Computed values

Task: estimate the HISS result for ordered Sr2InZn3Sn1.5Ge2.5 in Fmm2 (remark: doubtful).
Answer: density of states within about 0.4 eV of the Fermi energy 0.138 states/eV per atom

Q: What does DFT-r2SCAN give for hafnium vanadium cobalt silicide (HfV3Co4Si4) in Pm?
A: The density of states within about 0.4 eV of the Fermi energy is 0.681 states/eV per atom.

Q: What does DFT-HSE06 give for ZrTi3B2 in P-1 (+1.5% biaxial strain in the (100) plane, other dimensions held)?
A: The density of states within about 0.4 eV of the Fermi energy is 0.453 states/eV per atom, the strain energy Es is 7.442 meV/atom and the avg. in-plane stress (+ = tension) is 5.494 GPa.

Q: What does LDA+U give for magnesium nickel oxide (MgNi2O4) in I4_1/a (spin-paired calculation)?
A: The density of states within about 0.4 eV of the Fermi energy is 0.656 states/eV per atom.

Task: estimate the DFT-HSE06 result for Sn6C5Si5 in P3m1.
Answer: density of states within about 0.4 eV of the Fermi energy 0.132 states/eV per atom

Task: estimate the r2SCAN+D3(BJ) result for tantalum sulfide (Ta5S8) in C2/m (P = 3 GPa).
Answer: density of states within about 0.4 eV of the Fermi energy 0.305 states/eV per atom

Task: estimate the AM05 result for Hf4GaSe8 in F-43m.
Answer: density of states within about 0.4 eV of the Fermi energy 0.448 states/eV per atom

Q: What does BEEF-vdW give for MgMnRu2 intermetallic in R-3m (+3% isotropic strain within the (0001) plane)?
A: The density of states within about 0.4 eV of the Fermi energy is 1.114 states/eV per atom and the largest atomic spin magnetic moment is 2.571 μB.

Q: What does OFR2 give for TaWMoN3 in R3 (+1.5% uniaxial strain along [0001], other dimensions held)?
A: The density of states within about 0.4 eV of the Fermi energy is 0.439 states/eV per atom.

Task: estimate the DFT-r2SCAN result for Cr2BiTe6 in P-31m (spins alternating (0001) planes).
Answer: density of states within about 0.4 eV of the Fermi energy 0.352 states/eV per atom and largest atomic spin magnetic moment 2.932 μB

Q: What does TM give for Fe3CoPd2Ni6 intermetallic in P4mm (+1.5% isotropic strain within the (110) plane)?
A: The density of states within about 0.4 eV of the Fermi energy is 0.771 states/eV per atom, the spin polarization near EF is -55.69 % and the largest atomic spin magnetic moment is 3.046 μB.

Q: What does DFT-PBEsol give for CeAs5 in P21/m?
A: The density of states within about 0.4 eV of the Fermi energy is 1.593 states/eV per atom, the spin polarization near EF is 37.70 % and the largest atomic spin magnetic moment is 0.439 μB.

Q: What does vdW-DF3-opt2 give for As in Pm-3m?
A: The density of states within about 0.4 eV of the Fermi energy is 0.343 states/eV per atom.

Task: estimate the v2-sregTM result for As4Al2NSb5 in Pm.
Answer: density of states within about 0.4 eV of the Fermi energy 0.256 states/eV per atom

Q: What does DFT (LDA) give for TiMo3S6Te2 in P3m1?
A: The density of states within about 0.4 eV of the Fermi energy is 0.216 states/eV per atom.

Task: estimate the AM05 result for barium nickel bismuth oxide (Ba4NiBiO8) in Cmmm.
Answer: density of states within about 0.4 eV of the Fermi energy 0.346 states/eV per atom

Q: What does r2SCAN+rVV10 give for ZrTi4Se10 in P-3m1 (at 4 GPa)?
A: The density of states within about 0.4 eV of the Fermi energy is 0.292 states/eV per atom.

Q: What does HISS give for titanium niobium aluminum carbide (TiNb2AlC2) in P6_3/mmc?
A: The density of states within about 0.4 eV of the Fermi energy is 0.228 states/eV per atom, the GH is 157.4 GPa, the Hill Young's modulus EH is 382.4 GPa, the elastic modulus C11 is 436.2 GPa, the elastic modulus C12 is 112.3 GPa and the elastic modulus C13 is 133.7 GPa.

Task: estimate the DFT-r2SCAN result for manganese palladium bismuth antimonide (Mn2Pd12BiSb) in I4/mmm (magnetic moments reversed on every other (101) plane).
Answer: density of states within about 0.4 eV of the Fermi energy 0.638 states/eV per atom, largest atomic spin magnetic moment 4.235 μB and energy relative to the FM-initialized state 31.90 meV per Mn atom

Task: estimate the vdW-DF3-opt2 result for Zr8In4GaSn3 intermetallic in I4/mmm (remark: doubtful).
Answer: density of states within about 0.4 eV of the Fermi energy 0.621 states/eV per atom

Task: estimate the TASK result for Ti3V3CN5 in P3m1.
Answer: density of states within about 0.4 eV of the Fermi energy 0.561 states/eV per atom

Task: estimate the DFT-r2SCAN result for MoSn3S6Se2 in C2/m (P = 3 GPa).
Answer: density of states within about 0.4 eV of the Fermi energy 0.457 states/eV per atom

Task: estimate the DFT-r2SCAN result for CuPdAu7 in P-31m.
Answer: density of states within about 0.4 eV of the Fermi energy 0.327 states/eV per atom

Q: What does HSEsol+SOC give for SrIrIn in Pnma?
A: The density of states within about 0.4 eV of the Fermi energy is 0.410 states/eV per atom.

Q: What does OFR2 give for mercury indium gallium selenide (HgInGa4Se8) in P-42m (under biaxial strain of +1% in the (001) plane, other dimensions fixed)?
A: The density of states within about 0.4 eV of the Fermi energy is 0.268 states/eV per atom.

Task: estimate the rev-vdW-DF2 result for ordered Hf0.8Zr0.2Se1.6Te0.4 in P3m1.
Answer: density of states within about 0.4 eV of the Fermi energy 0.212 states/eV per atom

Task: estimate the DFT-PBEsol result for ordered Mo0.5W0.5TlO4 in Cmmm.
Answer: density of states within about 0.4 eV of the Fermi energy 0.298 states/eV per atom and ΔE relative to the Immm configuration 1.707 meV/atom

Q: What does DFT-PBEsol give for Mn5Al3 intermetallic in I4/mcm?
A: The density of states within about 0.4 eV of the Fermi energy is 0.848 states/eV per atom, the spin polarization near EF is 9.06 % and the largest atomic spin magnetic moment is 2.166 μB.

Q: What does SCAN+rVV10 give for ordered Sn1.5Ge0.5Pb5 in R3m?
A: The density of states within about 0.4 eV of the Fermi energy is 0.228 states/eV per atom.

Task: estimate the DFT-r2SCAN result for TiCoSi in Pnma.
Answer: density of states within about 0.4 eV of the Fermi energy 0.710 states/eV per atom

Q: What does DFT-HSE06 give for Hf3Mn3Ru4Ir2 intermetallic in P4/mmm?
A: The density of states within about 0.4 eV of the Fermi energy is 0.396 states/eV per atom, the spin polarization near EF is 51.66 % and the largest atomic spin magnetic moment is 4.242 μB.

Task: estimate the DFT-PBEsol result for LaMnCuP2 in F222.
Answer: density of states within about 0.4 eV of the Fermi energy 0.705 states/eV per atom, spin polarization near EF -4.59 % and largest atomic spin magnetic moment 1.579 μB